DFT results

When orthorhombic Sr6PtAu5 in Cmmm is calculated with DFT (r2SCAN), the mean interband ε2 from 800 to 2500 nm is 4.0.
When orthorhombic SmPtGe in Pnma is calculated with DFT (r2SCAN), the mean interband ε2 from 800 to 2500 nm is 22.
When monoclinic CuNb2Te4 in C2/m is calculated with DFT (r2SCAN), the mean interband ε2 from 800 to 2500 nm is 16.
When tetragonal TiTaFeRu in P4mm is calculated with DFT (r2SCAN), the mean interband ε2 from 800 to 2500 nm is 27.
When tetragonal SrCo4Si6 in I-42m is calculated with DFT (r2SCAN), the mean interband ε2 from 800 to 2500 nm is 11.
When tetragonal Co2Si3P in P-4m2 is calculated with DFT (r2SCAN), the mean interband ε2 from 800 to 2500 nm is 17.
We ran DFT (r2SCAN) on tetragonal LaNiPdSnSb in P4/nmm and found that its mean interband ε2 from 800 to 2500 nm is 23.
We ran DFT (r2SCAN) on orthorhombic Hf3Rh5 in Cmmm and found that its mean interband ε2 from 800 to 2500 nm is 38.
We ran DFT (r2SCAN) on Zr4C3As in P63/mmc and found that its mean interband ε2 from 800 to 2500 nm is 23.
When tetragonal Hf5Ru4Ag in P4/mmm is calculated with DFT (r2SCAN), the mean interband ε2 from 800 to 2500 nm is 32.
When YFeSb2 in P4/nmm is calculated with DFT (r2SCAN), the mean interband ε2 from 800 to 2500 nm is 24.
We ran DFT (r2SCAN) on tetragonal NiRhPt2 in P4/mmm and found that its mean interband ε2 from 800 to 2500 nm is 62.
We ran DFT (r2SCAN) on monoclinic ordered CaSn0.5Ge0.5 in P21/m and found that its mean interband ε2 from 800 to 2500 nm is 4.9.
We ran DFT (r2SCAN) on HfZr3Se6 in C2/m and found that its mean interband ε2 from 800 to 2500 nm is 15.
We ran DFT (r2SCAN) on tetragonal ordered Zr0.5Ti0.5Al in P4/mmm and found that its mean interband ε2 from 800 to 2500 nm is 29.
When orthorhombic Y3WB7 in Cmcm is calculated with DFT (r2SCAN), the mean interband ε2 from 800 to 2500 nm is 24.
When hexagonal TaPtZn in P-62m is calculated with DFT (r2SCAN), the mean interband ε2 from 800 to 2500 nm is 30.
When tetragonal La2CuBi4 in P-4m2 is calculated with r2SCAN+rVV10, the mean interband ε2 from 800 to 2500 nm is 20.
When tetragonal Pd3Pt in I4/mmm is calculated with DFT (r2SCAN), the mean interband ε2 from 800 to 2500 nm is 49.
When monoclinic Hf4Ni3Ir in Pm is calculated with DFT (r2SCAN), the mean interband ε2 from 800 to 2500 nm is 39.
We ran DFT (r2SCAN) on Ta2MnFeIr2Zn2 in P-4m2 and found that its mean interband ε2 from 800 to 2500 nm is 32.
We ran DFT (r2SCAN) on monoclinic Ca2Fe2C3 in C2/m and found that its mean interband ε2 from 800 to 2500 nm is 16.
We ran DFT (r2SCAN) on hexagonal YHf3 in P63/mmc and found that its mean interband ε2 from 800 to 2500 nm is 37.
When rhombohedral CaYMg2Au4 in R-3m is calculated with DFT (r2SCAN), the mean interband ε2 from 800 to 2500 nm is 33.